- Y5Ru2Pt (I4/mcm): r²SCAN average Bader volume per Y atom 17.9 Å^3, average Bader volume per Ru atom 29.7 Å^3, average Bader volume per Pt atom 41.4 Å^3
- FeB2 (Pnma): r²SCAN average Bader volume per Fe atom 8.2 Å^3, average Bader volume per B atom 6.5 Å^3
- MnNiP6 (C2/m): r²SCAN average Bader volume per Mn atom 10.0 Å^3, average Bader volume per Ni atom 10.8 Å^3, average Bader volume per P atom 16.4 Å^3
- Mn2Rh3Ir3 (Pmmm): r²SCAN average Bader volume per Mn atom 9.3 Å^3, average Bader volume per Rh atom 14.3 Å^3, average Bader volume per Ir atom 16.3 Å^3